We ran r2SCAN on SrAg2S2 (space group I41/amd) (+1.5% uniaxial strain along [100], other dimensions held) (remark: doubtful: the result may have an error that comes from the set-up or the analysis) and found that its electron effective mass m* is 0.35 m0.

We ran PBEsol on Eu2AgAuAs2 (space group P-6m2) (+3% uniaxial strain along [1-100]) and found that its magnetic moment per atom is 2.3 μB/atom.

We ran PBEsol+DMFT on corundum-type dititanium trioxide (space group R-3c, rhombohedral) (+1.5% axial strain in the [1-100] direction) and found that its max. long-lived d moment (PM state) is 0.157 μB, its largest unscreened (instantaneous) d-shell local moment is 1.328 μB and its m*/m_band is 1.361.

We ran PBEsol on Y4BiTe3 (space group Fmmm, orthorhombic) and found that its N(E) within ~0.4 eV of EF is 0.506 states/eV per atom.

When Sr2Mg2ZnHg3Si4 (space group Cm) (on the lattice of Sr2Mg2ZnCu3Si4) is calculated with HSE06, the N(E) within ~0.4 eV of EF is 0.111 states/eV per atom.

We ran r2SCAN on Al3In3P2N3Sb (space group Pmm2, orthorhombic) (+1% (100) biaxial strain) and found that its a-axis lattice constant is 3.885 angstrom, its b is 10.49 angstrom, its unit-cell parameter c is 5.454 angstrom, its density is 4.866 g/cm^3, its average distance from each atom to its closest neighbor is 2.157 angstrom and its smallest first-neighbour distance of antimony is 2.571 angstrom.

We ran LDA on ScGaAl2O6 (space group P-3m1) (-1.5% uniaxial strain along [0001]) and found that its calculated band gap is 3.4 eV.

When monochlorogermane (space group Cmc21, orthorhombic) (+2% biaxial strain in (001), no Poisson relaxation) is calculated with rVV10, the electron effective mass m* is 0.52 m0.

When NiMo (space group Pm-3m, cubic) is calculated with HSE12, the N(E) within ~0.2 eV of EF is 0.520 states/eV per atom and the ⟨vF⟩ is 6.716 10⁵ m/s.

We ran PBEsol on Hf3Sc2In3 (space group Immm, orthorhombic) and found that its volume per atom is 21 Å³/atom.

We ran r2SCAN on CaLa2PbO6 (space group R-3) (on the lattice of CaLa2GeO6) and found that its calculated minimum direct band gap is 4.652 eV.

When C10H6F6N2O2 (space group P-1) is calculated with rVV10 (remark: doubtful), the reciprocal of the direction-averaged inverse hole effective mass is 6.645 m0.